Calculations on a surface Ir atom (bonded to 9 Ir, and to Cl of the adsorbate; 1.2 Å below the adsorbate-free surface's top heavy atom) beside reacted SiMe3Cl (split into C3H9Si (on O) and Cl (on Ir)) on Ir(111)-(2×2) with 0.25 ML of O in fcc sites (surface coverage 0.98 nm⁻²) with r²SCAN+rVV10 (remark: other products may be lower) yield a min. Ir-Ir bond distance of 2.71 Å, a longest Ir–Ir bond length of 2.74 Å and a r(Ir_surf–Cl_ads) of 2.31 Å.

Calculations on substitutional Al on the Ru site in amorphous Ru46W28N26 (average over sites) with PBEsol on r²SCAN geometries (remark: not checked against measurements; a learned potential made the glass; only 2 sites gave a value; sites were chosen for an easy hop of the host's atom) yield a binding energy to a neighboring Ru vacancy (positive = attractive) of 0.28 eV.

Calculations on tris(N,N'-diisopropylformamidinato)yttrium adsorbed on bare Cu(111) (coverage 0.67 per nm², intact) with r²SCAN+rVV10 (remark: this method missed its lab check) yield a ΔE_ads (negative means binding) of -1.77 eV.

Calculations on an O atom (neighbours In at 2.12 Å (which has 4 O), Ga at 2.12 Å (6 O), In at 2.13 Å (6 O), In at 2.42 Å (6 O); 2.21 Å from the defect) at an O vacancy (charge +2; the missing O was bonded to 3 In and 1 Ga; nearest metals In at 2.1 Å, Ga at 2.3 Å, In at 2.5 Å, In at 3.0 Å and Ga at 3.3 Å) in InGaZnO4 in the amorphous state (spectral broadening 1 eV, measured ZnO peak used as the energy calibration standard) with r²SCAN with a full core hole (remark: not checked against measurements; a learned potential made the glass; includes a lasting rearrangement of the glass) yield an O K-edge absorption cross section at the 1st of 2 peaks of 1.00 Mb and an O K-edge XAS intensity at the top of peak 2 of 2 (as a cross section) of 0.46 Mb.

With r²SCAN with semicore states, we obtain for a Ga atom (bonded to 5 O at 1.84 to 2.04 Å) in In-Ga-Zn oxide (amorphous, 1:4:1 metal atomic ratio) (pristine structure from quench run 1) (remark: such values missed their lab check; a learned potential made the glass) a ⁷¹Ga NMR quadrupolar coupling parameter C_Q of 26.0 MHz.

Calculations on hydroxylated monoclinic ZrO2 (-111) surface with 4.5 bridging OH/nm², after uptake of 4.5 HCl/nm² (surface unit cell of 1.33 nm²) with HSE06//r²SCAN+rVV10 (remark: a rebuilt layer, which a real surface needn't reach) yield a valence band maximum of the slab relative to vacuum of -8.30 eV and a LUMO level of the slab relative to vacuum of -3.44 eV.

With transition-state theory on optB88-vdW//r²SCAN+rVV10, we obtain for MoOF4 adsorbed on a full inhibitor layer of acetylacetone (enol) (bound by Hacac → C5H7O2* + ½ H2; 3.4 per nm²), less one molecule per cell, on clean TiN(100) surface (1.78 nm² surface unit cell) (remark: not checked against measurements; its electronic state is in doubt; with estimated vibrations) an activation energy of non-dissociative desorption at 400 °C (Arrhenius) of 3.11 eV, a log10[k_des,mol (s⁻¹)] at 250 °C of -11.6, a log10[k_des,mol (s⁻¹)] at 400 °C of -4.9 and a log10[k_des,mol (s⁻¹)] at 550 °C of -0.7.

Calculations on W on Al's site in wurtzite AlN in P63mc (charge +3, no free-carrier scattering, 1e20 defects/cm³) with r²SCAN + T-matrix and Boltzmann transport (remark: this method missed its lab check on dopants that give free carriers; the defect's scattering is probably a little low) yield a κ_lat perpendicular to c at 300 K of 87.6 W/(m·K) and a lattice contribution to the thermal conductivity in the c direction at 300 K of 88.8 W/(m·K).

With r²SCAN+rVV10, we obtain for one NO molecule in a-Si:H with 10 at.% H (H12Si108 model) (remark: not checked against measurements; a learned potential made the glass; the search can miss sites where the gas takes an electron or reacts; for the intact gas, which may also react with the glass; may be too low, as a cell with no path isn't counted; in some cells the gas reacts beyond the saddle) a barrier to permeation (highest point of the easiest path through the glass, relative to the free gas, median from one cell) of 1.20 eV, a barrier to permeation with zero-point energy (highest point of the easiest path through the glass, relative to the free gas, median from one cell) of 1.24 eV, a barrier to diffusion (highest point of the easiest path through the glass, relative to the lowest site, median from one cell) of 1.33 eV and a barrier to diffusion with zero-point energy (highest point of the easiest path through the glass, relative to the lowest site, median from one cell) of 1.33 eV.

With PBE0-D3(BJ)/SMD//B3LYP-D4, we obtain for the aqueous cleavage of the Si-O bond of Si(SiH3)3-OH (a cluster model of silicon) by F⁻ (associative pathway, 3 additional explicit waters, etchant concentration 1 mol/L) (remark: this method missed its lab check) a largest free energy barrier at 25 °C measured from the reactants or any preceding minimum of 82.3 kJ/mol and a log₁₀(k_TST/s⁻¹) per bond (25 °C, [etchant] = 1 M) of -1.6.

Calculations on an yttrium substitutional in c-silicon (charge 0, spin 1/2, about C1 symmetry, nucleus: Si with 4 Si at 2.35 to 2.36 Å, 5.32 Å from the atom with the most spin) with PBEsol on HSE06 geometries (remark: sensitive to the k-mesh) yield a Voronoi spin population of the atom of 0.016 electrons.

With r²SCAN-D4//ωB97X-D3(BJ), we obtain for the F-loss channel forming CHFCN⁻ in DEA to gaseous CHF2CN (parent molecule: difluoroacetonitrile) (remark: not checked against measurements) a reaction threshold energy from thermochemistry at 0 K of 2.91 eV.

Calculations on the reaction [C6H17N2Si]* + Ru(tmm)(CO)3 → [C6H17N2Si]Ru(tmm)(CO)2* + CO (Ru(tmm)(CO)3 = tricarbonyl(trimethylenemethane)ruthenium) at a full inhibitor layer of bis(dimethylamino)dimethylsilane (bound by SiMe2(NMe2)2 → SiC6H17N2* + ½ H2; 1.9 per nm²) on clean ruthenium (0001) surface (1.57 nm² surface unit cell) with optB88-vdW//r²SCAN+rVV10 (remark: not checked against measurements) yield a reaction energy with the products still adsorbed, referenced to the separated reactants of 0.73 eV and a reaction energy to the fully separated products, referenced to the separated reactants of 0.77 eV.

Calculations on a pair made of a sulfur dopant on a nitrogen site and a nitrogen vacancy in hexagonal gallium nitride (minimum-energy geometry along the jump path) with GGA-PBEsol (remark: the pair may not be bound; a rival form or path lies close; not checked against measurements) yield an Ω_rel for q = +2 with E_F at the valence-band maximum of 12.2 Å^3 and a trace of the relaxation volume tensor for q = +2, E_F at the CBM of 23.4 Å^3.

Calculations on the gas-phase fragmentation [Nb(SH)]⁻ → [SH]⁻ + Nb with ωB97M-V//ωB97X-D3(BJ) (remark: not checked against measurements; a ground state's spin is unsure) yield an energy of dissociation at 0 K of 2.18 eV.

With rev-vdW-DF2, we obtain for Si-terminated IrSi(011) with subsurface interstitial H (axes b < a < c, the most weakly bound atom of an adsorbed layer of 10.2 H atoms/nm² (8 per cell), with the others left on the surface, most stable site 2.15 to 4.3 Å deep) (remark: a whole plane shifted sideways, so it may depend on the slab's size) a vertical position of H above the clean surface's outermost atoms of -4.55 Å, a shortest H–Ir distance of 1.84 Å, a shortest H–Si distance of 2.24 Å, a shortest distance from this hydrogen atom to another hydrogen atom of the layer of 5.46 Å and a H Bader charge of -0.04 e.

Calculations on the reaction O-H* + Mo(NtBu)2(NMe2)2 → O-Mo(NtBu)2(NMe2)* + HNMe2 (Mo(NtBu)2(NMe2)2 = bis(tert-butylimido)bis(dimethylamido)molybdenum) at a full inhibitor layer of bis(dimethylamino)dimethylsilane (bound by SiMe2(NMe2)2 + H* → SiC4H12N* + C2H7N; 2.1 per nm²), less one molecule per cell, on a-SiO2 (4.1 OH/nm²) (1.45 nm² surface unit cell) with r²SCAN+rVV10 (remark: not checked against measurements; from a constrained structure, not a true saddle; one patch of a glass that a learned potential made; the reference layer relaxed to a lower form; the slab has a lower form) yield a transition-state energy relative to the separated reactants of -0.50 eV and an activation energy from the adsorbed state of 0.38 eV.

Calculations on a Ga atom (with a share of the trapped electrons; neighbours O at 1.83, 1.90 and 1.91 Å; nearest metal Ga at 2.46 Å; 1.74 Å from the defect) at an O vacancy holding one H (charge -1; as H on metal; the missing O was bonded to 2 Ga and 1 Zn; nearest metals Ga at 1.6 Å, Ga at 1.7 Å, Zn at 2.1 Å, Zn at 2.6 Å and Zn at 3.5 Å) in non-crystalline Ga-Zn oxide of metal composition Ga:Zn = 1:2 with r²SCAN (remark: such values missed their lab check; a learned potential made the glass; metals trap two of the electrons, and in HSE06 such forms are almost never as stable as charge +1) yield a ⁷¹Ga NMR quadrupolar coupling parameter C_Q of -19.5 MHz and a quadrupolar asymmetry of 0.31.

Calculations on the reaction SiH3CH3(g) → SiH2CH3* + H* (dissociative adsorption; SiH2CH3 goes to the Ge rest atom and H to the Ge adatom) at an adatom and the nearest rest atom (bare Ge and bare Ge) on clean Ge(111)-2×2 with adatoms (1.66 nm² cell) with transition-state theory on RPBE//r²SCAN+rVV10 (remark: r2SCAN+rVV10 missed its lab check on barriers; a lower path may exist) yield a log10 of the gas-surface reaction rate in s⁻¹ per free site at a reactant gas pressure of 1 Torr and 300 °C of -8.7, a log10 of the gas-surface reaction rate in s⁻¹ per free site at a reactant gas pressure of 1 Torr and 400 °C of -7.1 and a log10 of the gas-surface reaction rate in s⁻¹ per free site at a reactant gas pressure of 1 Torr and 500 °C of -6.0.

Calculations on a neutral Zn atom interacting with a neutral Cd atom in vacuum (lowest-energy state found, zero impact parameter, as a function of c.m. collision energy) with scalar-relativistic CCSD(T) (remark: not checked against measurements) yield a closest-approach distance at 1 eV of 2.284 Å, a closest-approach distance at 3 eV of 1.980 Å, a closest-approach distance at 10 eV of 1.661 Å, a closest-approach distance at 30 eV of 1.390 Å and a closest-approach distance at 100 eV of 1.115 Å.

Calculations on gaseous Hf(EtCp)(NMe2)3 (name: tris(dimethylamido)(ethylcyclopentadienyl)hafnium) with ωB97X-D3(BJ) yield a zero-point vibrational energy (ZPVE) of 10.561 eV.

Calculations on a pair made of a silicon dopant on an indium site and an interstitial hydrogen atom in bixbyite indium(III) oxide in Ia-3 (In site (6 × O, 2.13–2.23 Å), q = +2) with r²SCAN yield an O Bader charge (one atom, 3.5 Å from the defect center) of -1.26 e, a Bader charge on a single O atom at 3.6 Å from the defect centre, the lower of 2 distinct values there of -1.49 e, a Bader charge of one O atom 3.6 Å from the defect center (higher value of the 2 types at that distance) of -1.28 e, an average partial charge from Bader analysis of 2 oxygen atoms 3.7 Å away from the defect center of -1.27 e, an In Bader charge (one atom, 4.0 Å from the defect center) of 1.92 e and an In Bader charge (one atom, 4.4 Å from the defect center) of 1.94 e.

With transition-state theory on optB88-vdW//r²SCAN+rVV10, we obtain for the reaction MoO2Cl2 → MoOCl2* + O* at a full inhibitor layer of methanethiol (bound by MeSH → CH3S* + ½ H2; 7.8 per nm²) on clean molybdenum (110) surface (surface cell area 1.54 nm², p = 10 Pa) (remark: not checked against measurements; from a constrained structure, not a true saddle; the adsorbed precursor is ionized, so this holds only at about one per cell; the product can fall back, so it assumes a further step that takes 1 s; the top may be a constrained point on the way into the layer; with estimated vibrations) a common logarithm of the net per-site reaction rate in s⁻¹ at 250 °C, competition from other reactions ignored of -3.0, a common logarithm of the net per-site reaction rate in s⁻¹ at 400 °C, competition from other reactions ignored of -5.5 and a common logarithm of the net per-site reaction rate in s⁻¹ at 550 °C, competition from other reactions ignored of -7.1.

Calculations on an O atom (bonded to 2 Ga and 1 Zn; 1.46 Å from the defect) at interstitial H (charge +1; as a hydroxyl; nearest metals Ga at 2.3 Å, Zn at 2.3 Å, Ga at 2.4 Å, Ga at 2.6 Å and Zn at 2.8 Å) in amorphous Ga-Zn oxide (Ga:Zn = 1:1) with LAK on r²SCAN geometries (remark: such values missed their lab check; a learned potential made the glass) yield a ¹⁷O C_Q of -3.43 MHz.

Calculations on Sn on Te's site in ZnTe in F-43m (with the pure elements as reservoirs) with HSE (remark: not checked against measurements) yield a formation energy with the Fermi level at midgap of 3.10 eV, a most stable charge state with the Fermi level at midgap of -1 e, a formation energy in the +1 charge state with the Fermi level at the valence band maximum of 2.85 eV, a formation energy in the 0 charge state with the Fermi level at the valence band maximum of 3.29 eV, a formation energy in the -1 charge state with the Fermi level at the valence band maximum of 4.26 eV and a formation energy in the -2 charge state with the Fermi level at the valence band maximum of 5.78 eV.

Calculations on C on Al's site next to a vacancy of Al in alpha-Al2O3 in R-3c (charge 0, spin 1, about C1 symmetry) with r²SCAN on HSE06 geometries (remark: the ground state is unsure) yield a total spin population on the Al atoms of -0.03 electrons, a total spin population on the C atoms of 0.00 electrons and a total spin population on the O atoms of 2.03 electrons.

Calculations on an H atom (of a hydroxyl; nearest O at 0.973 and 2.01 Å; its O has Ga at 1.98 Å (which has 5 O), Ga at 2.24 Å (5 O), In at 2.27 Å (6 O)) at interstitial H (charge -1; as a hydroxyl; nearest metals Ga at 2.5 Å, In at 2.5 Å, Ga at 2.5 Å, Ga at 2.8 Å and In at 2.9 Å) in non-crystalline In-Ga oxide of metal composition In:Ga = 1:5 with r²SCAN (remark: such values missed their lab check, which had only other elements; a learned potential made the glass; metals trap two of the electrons, and in HSE06 such forms are almost never as stable as charge +1) yield a ²H NMR quadrupolar coupling parameter C_Q of 0.267 MHz and a quadrupolar asymmetry of 0.04.

Calculations on CoH(PF3) adsorbed on the (111) facet of CoSi2 with Si as the terminating layer with RPBE//rev-vdW-DF2 (remark: the same calculation in rev-vdW-DF2 missed its lab check) yield a formation energy (reference phases: Co(s), HF(g), PH3(g), H2(g)) of -2.73 eV.

With RPBE on rescaled r²SCAN geometries, we obtain for the bound N–vacancy pair, with the vacancy on the Pt site, in cubic platinum dialuminide in Fm-3m (N adjacent to 4 Al) (remark: not checked against measurements; a lower, broken-up form of the interstitial isn't counted) a binding energy E_b between the vacancy and the N interstitial (zero-point vibrations omitted, positive if binding is favourable) of 2.40 eV and a vacancy trap binding energy for the nitrogen interstitial (attraction positive, r2SCAN ZPVE included) of 2.41 eV.

With transition-state theory on rev-vdW-DF2//r²SCAN+rVV10 (no better than guessing on published processes), we obtain for the initial uptake of MoO2Cl2 with no inhibitor on clean cobalt (0001) versus OH-terminated amorphous HfO2 (6.7 OH/nm²) (under 10 Pa of precursor) (remark: this method missed its lab check on sticking probabilities; first steps on ideal surfaces, not a film's selectivity; one patch of a glass that a learned potential made; the limits are for a further step that takes 1 s or no time; this approach missed its lab check on selectivity; uptake on Co(0001) may be too high) a lower limit of log10 of the uptake-rate ratio Co(0001)/HfO2 at 550 °C of -1.1 and an upper estimate of log10 of the uptake rate on Co(0001) relative to HfO2 at 550 °C of 0.4.

Calculations on a Cl atom (in Cl3Hf; bonded to Hf, and to Si of the surface; one of 3 alike) of the adsorbed product of the step HfCl4 → HfCl3* + Cl* on adsorbate-free β-Si3N4(0001) (surface coverage 0.67 nm⁻²) with PBEsol ΔSCF on r²SCAN+rVV10 geometries (remark: not checked against measurements; the surface is metastable, as it has a lower form; the product may have lower forms) yield a ΔBE(Cl 2p3/2) vs. Cl bonded to Hf in HfCl4(g) of -0.20 eV.

With CCSD(T)//ωB97X-D3(BJ), we obtain for the reaction InH3(PH3)(g) + e⁻ → InH2(PH3)⁺(g) + H(g) + 2e⁻ (remark: not checked against measurements) a reaction threshold energy from thermochemistry at 0 K of 8.94 eV.